First-principles data

Compound, Symmetry, System, Method, Result
Ba2Mg3Si, R-3m, -, PBEsol, ρ0λ within the basal plane 28.09 10⁻¹⁶ Ω m²; ρλ figure of merit for c-axis transport 12.64 10⁻¹⁶ Ω m²; Poisson's ratio νH in the Hill approximation 0.244; polycrystalline longitudinal elastic wave velocity vl 3.957 km/s; vt (polycrystal) 2.303 km/s; Debye characteristic temperature from elastic data 249.7 K
Ir2ZnGa, P4/mmm, same cell size and shape as Ir2ZnAl, r²SCAN, ρ0λ within the basal plane 10.88 10⁻¹⁶ Ω m²; ρλ figure of merit for c-axis transport 11.75 10⁻¹⁶ Ω m²
CaPdN, P4/mmm, -, r²SCAN, ρ0λ within the basal plane 69.89 10⁻¹⁶ Ω m²; ρλ figure of merit for c-axis transport 4.327 10⁻¹⁶ Ω m²
HfGeS2, R-3m, on the lattice of HfSnS2, PBEsol, ρ0λ within the basal plane 12.00 10⁻¹⁶ Ω m²; ρλ figure of merit for c-axis transport 22.29 10⁻¹⁶ Ω m²
SrCuSi, P-6m2, -, r²SCAN, ρ0λ within the basal plane 10.63 10⁻¹⁶ Ω m²; ρλ figure of merit for c-axis transport 67.58 10⁻¹⁶ Ω m²
TaRhPtPd, I-4m2, -, r²SCAN, ρ0λ within the basal plane 12.77 10⁻¹⁶ Ω m²; ρλ figure of merit for c-axis transport 10.54 10⁻¹⁶ Ω m²
TaAgAl, P4/nmm, -, PBEsol, ρ0λ within the basal plane 9.937 10⁻¹⁶ Ω m²; ρλ figure of merit for c-axis transport 64.42 10⁻¹⁶ Ω m²; Poisson's ratio νH in the Hill approximation 0.331; polycrystalline longitudinal elastic wave velocity vl 4.418 km/s; vt (polycrystal) 2.220 km/s; Debye characteristic temperature from elastic data 289.6 K
Cu2AsTe, P-6m2, -, r²SCAN, ρ0λ within the basal plane 9.802 10⁻¹⁶ Ω m²; ρλ figure of merit for c-axis transport 7.036 10⁻¹⁶ Ω m²
cupric oxide (CuO), P4_2/mmc, -, BLYP, ρ0λ within the basal plane 17.57 10⁻¹⁶ Ω m²; ρλ figure of merit for c-axis transport 8.771 10⁻¹⁶ Ω m²
HfIrCu2, P4/mmm, on the lattice of HfIrRh2, PBEsol, ρ0λ within the basal plane 7.888 10⁻¹⁶ Ω m²; ρλ figure of merit for c-axis transport 23.80 10⁻¹⁶ Ω m²
LaScZn2, P4/mmm, -, WC, ρ0λ within the basal plane 10.18 10⁻¹⁶ Ω m²; ρλ figure of merit for c-axis transport 20.13 10⁻¹⁶ Ω m²
WNi2Au, P4/mmm, same cell size and shape as WNi2Cu, PBEsol, ρ0λ within the basal plane 7.411 10⁻¹⁶ Ω m²; ρλ figure of merit for c-axis transport 10.40 10⁻¹⁶ Ω m²
LaRu2Ga2B, P4/mmm, -, PBEsol, ρ0λ within the basal plane 28.52 10⁻¹⁶ Ω m²; ρλ figure of merit for c-axis transport 29.35 10⁻¹⁶ Ω m²; Poisson's ratio νH in the Hill approximation 0.222; polycrystalline longitudinal elastic wave velocity vl 5.862 km/s; vt (polycrystal) 3.504 km/s; Debye characteristic temperature from elastic data 456.8 K
RhPt, R-3m, -, rVV10, ρ0λ within the basal plane 3.695 10⁻¹⁶ Ω m²; ρλ figure of merit for c-axis transport 3.637 10⁻¹⁶ Ω m²
Pt5Rh, P4/mmm, -, PBEsol, ρ0λ within the basal plane 3.918 10⁻¹⁶ Ω m²; ρλ figure of merit for c-axis transport 5.610 10⁻¹⁶ Ω m²; Poisson's ratio νH in the Hill approximation 0.366; polycrystalline longitudinal elastic wave velocity vl 4.473 km/s; vt (polycrystal) 2.056 km/s; Debye characteristic temperature from elastic data 281.1 K
TiVN, P4/mmm, -, r²SCAN, ρ0λ within the basal plane 9.151 10⁻¹⁶ Ω m²; ρλ figure of merit for c-axis transport 8.780 10⁻¹⁶ Ω m²
RuPd, P-3m1, -, PBEsol, ρ0λ within the basal plane 5.162 10⁻¹⁶ Ω m²; ρλ figure of merit for c-axis transport 8.414 10⁻¹⁶ Ω m²
Hf2Ru3Ni, R-3m, -, PBEsol, ρ0λ within the basal plane 9.147 10⁻¹⁶ Ω m²; ρλ figure of merit for c-axis transport 10.74 10⁻¹⁶ Ω m²; Poisson's ratio νH in the Hill approximation 0.359; polycrystalline longitudinal elastic wave velocity vl 5.048 km/s; vt (polycrystal) 2.370 km/s; Debye characteristic temperature from elastic data 320.5 K
Sc3Au2Rh, P4/mmm, -, PBEsol, ρ0λ within the basal plane 8.363 10⁻¹⁶ Ω m²; ρλ figure of merit for c-axis transport 12.14 10⁻¹⁶ Ω m²; Poisson's ratio νH in the Hill approximation 0.369; polycrystalline longitudinal elastic wave velocity vl 4.255 km/s; vt (polycrystal) 1.938 km/s; Debye characteristic temperature from elastic data 248.2 K
Hf4Mo, R-3m, -, PBEsol, ρ0λ within the basal plane 14.49 10⁻¹⁶ Ω m²; ρλ figure of merit for c-axis transport 13.40 10⁻¹⁶ Ω m²; Poisson's ratio νH in the Hill approximation 0.327; polycrystalline longitudinal elastic wave velocity vl 3.812 km/s; vt (polycrystal) 1.935 km/s; Debye characteristic temperature from elastic data 237.9 K
LaPtN, P4_2/mmc, -, PBEsol, ρ0λ within the basal plane 28.92 10⁻¹⁶ Ω m²; ρλ figure of merit for c-axis transport 49.90 10⁻¹⁶ Ω m²; Poisson's ratio νH in the Hill approximation 0.366; polycrystalline longitudinal elastic wave velocity vl 4.255 km/s; vt (polycrystal) 1.956 km/s; Debye characteristic temperature from elastic data 251.2 K
Sc3ZrAs2, P-4m2, -, PBEsol, ρ0λ within the basal plane 13.08 10⁻¹⁶ Ω m²; ρλ figure of merit for c-axis transport 36.32 10⁻¹⁶ Ω m²; Poisson's ratio νH in the Hill approximation 0.262; polycrystalline longitudinal elastic wave velocity vl 5.670 km/s; vt (polycrystal) 3.219 km/s; Debye characteristic temperature from elastic data 396.5 K
Au2Ag, I4/mmm, -, PBEsol, ρ0λ within the basal plane 9.361 10⁻¹⁶ Ω m²; ρλ figure of merit for c-axis transport 8.486 10⁻¹⁶ Ω m²
Ti2V2Ir, I4/mmm, -, PBEsol, ρ0λ within the basal plane 6.501 10⁻¹⁶ Ω m²; ρλ figure of merit for c-axis transport 23.59 10⁻¹⁶ Ω m²; Poisson's ratio νH in the Hill approximation 0.325; polycrystalline longitudinal elastic wave velocity vl 5.726 km/s; vt (polycrystal) 2.915 km/s; Debye characteristic temperature from elastic data 402.2 K
Zn2ZrTi, P4mm, -, r²SCAN, ρ0λ within the basal plane 9.324 10⁻¹⁶ Ω m²; ρλ figure of merit for c-axis transport 27.31 10⁻¹⁶ Ω m²
MoP, P-6m2, -, r²SCAN+D3(BJ)-ATM, ρ0λ within the basal plane 12.79 10⁻¹⁶ Ω m²; ρλ figure of merit for c-axis transport 9.082 10⁻¹⁶ Ω m²
LaIr2Zn2B, P4/mmm, -, PBEsol, ρ0λ within the basal plane 35.38 10⁻¹⁶ Ω m²; ρλ figure of merit for c-axis transport 29.46 10⁻¹⁶ Ω m²; Poisson's ratio νH in the Hill approximation 0.242; polycrystalline longitudinal elastic wave velocity vl 5.060 km/s; vt (polycrystal) 2.951 km/s; Debye characteristic temperature from elastic data 386.0 K
AuAg2Zn, I-4m2, -, r²SCAN, ρ0λ within the basal plane 8.826 10⁻¹⁶ Ω m²; ρλ figure of merit for c-axis transport 7.988 10⁻¹⁶ Ω m²
TaCu5, P-62m, -, PBEsol, ρ0λ within the basal plane 11.37 10⁻¹⁶ Ω m²; ρλ figure of merit for c-axis transport 19.44 10⁻¹⁶ Ω m²; Poisson's ratio νH in the Hill approximation 0.350; polycrystalline longitudinal elastic wave velocity vl 4.850 km/s; vt (polycrystal) 2.330 km/s; Debye characteristic temperature from elastic data 336.6 K
PdCu, R-3m, -, r²SCAN+D3(BJ)-ATM, ρ0λ within the basal plane 7.226 10⁻¹⁶ Ω m²; ρλ figure of merit for c-axis transport 11.84 10⁻¹⁶ Ω m²
ZrGaSi, P-6m2, -, PBEsol, ρ0λ within the basal plane 9.027 10⁻¹⁶ Ω m²; ρλ figure of merit for c-axis transport 7.285 10⁻¹⁶ Ω m²
ZrCuAg2, I4/mmm, -, r²SCAN, ρ0λ within the basal plane 10.88 10⁻¹⁶ Ω m²; ρλ figure of merit for c-axis transport 24.62 10⁻¹⁶ Ω m²